Computed values

one added water molecule (whole or as two hydroxyls) in amorphous Ga-Zn oxide (Ga:Zn = 1:1), at a site beside a void where it rests at charge 0 as two hydroxyls, with O bonded to Zn at 1.93 Å, Zn at 2.00 Å, Zn at 2.10 Å, and O bonded to Zn at 1.90 Å / hybrid DFT (HSE06) (remark: a learned potential made the glass; not checked against measurements, and a related check on crystals missed; one site in one model) / relative energy of the two-OH form (intact molecule taken as zero) -0.05 eV
bare β-Si3N4 (0001) surface, N atom (in C9H24HfN3; bonded to 2 C and Hf, and to Si of the surface; N-C 1.45 to 1.49 Å, N-Hf 2.28 Å, N-surface Si 1.81 Å) of the adsorbed product of the step Hf(NEtMe)4 → Hf(NEtMe)3* + NEtMe*, coverage 0.67 × 10¹⁴ cm⁻² / HSE06 ΔSCF on r2SCAN+rVV10 geometries (remark: its lab check passed, but had no case like this; the surface is metastable, as it has a lower form; the product may have lower forms) / EB(N 1s) (adsorbate-free surface E_vac = 0, calibrated to one experimental line) 405.60 eV / N 1s CLS relative to the substrate component 2.95 eV
amorphous InGaZnO4 quenched at 3 K/ps, Zn atom (bonded to 4 O; 2.17 Å from the defect) at an O vacancy (charge +2; the missing O was bonded to 1 In, 1 Ga and 1 Zn; nearest metals Zn at 2.2 Å, Ga at 2.5 Å, In at 2.7 Å, Ga at 3.2 Å and In at 3.4 Å) / DFT (r2SCAN) (remark: not checked against measurements; a learned potential made the glass; without the cell's charged background, about 0.2 eV higher per unit of positive charge; with the core hole its sign may differ) / Zn 1s BE shift (initial state only) vs. mean Zn BE of the defect-free film 1.06 eV / ΔEB(Zn 1s, initial state) with respect to the same site in the defect-free cell 1.07 eV
4H-SiC, defect pair of an interstitial H atom and an interstitial O atom, 4H polytype, charge +1, Cs symmetry, local vibrational mode: the highest of 7, mainly a stretch of C-H / PBEsol at r2SCAN's lattice / harm. freq. 2881 cm⁻¹
N_O in amorphous In-Ga-Zn-O (In:Ga:Zn = 2:1:3), where the host O had one 1.78 Å bond to Ga and two bonds to Zn of 1.88 and 1.97 Å / HSE06 (relaxed in HSE06) (remark: a learned potential made the glass; not checked against measurements, and a related check on crystals missed; one site in one model) / effective electron correlation energy (U) 0.31 eV
adsorbed HCHO on Si-terminated TaSi2(10-12) / rev-vdW-DF2 (remark: this method missed its lab check; the surface itself rearranges) / binding energy to the surface (negative if bound) -1.97 eV / E_f [CH4(g)/H2O(g)/H2(g) reference] 0.37 eV
gaseous BCl2(NMe2), name: dichloro(dimethylamino)borane / CCSD(T)//ωB97X-D3(BJ) (remark: not checked against measurements; the ion is at best metastable; a dipole-bound anion wouldn't show in this basis) / adiabatic electron affinity (AEA) -0.61 eV
InGaZnO4 (R3m) containing 3.1×10²¹ cm⁻³ of Nb_In defects (25% of In sites), crystal with Ga and Zn in separate layers, periodic array of neutral dopants, at the undoped r2SCAN lattice, site symmetry 3m, no spin-orbit coupling / HSE06 on r2SCAN geometries (remark: not checked against measurements; another form is close in energy, and other methods may prefer it; its carriers are neither clearly free nor bound) / total magnetization per dopant atom 1.77 Bohr magnetons / Nb magnetic moment 1.25 Bohr magnetons / spin moment on the atoms adjacent to Nb -0.06 Bohr magnetons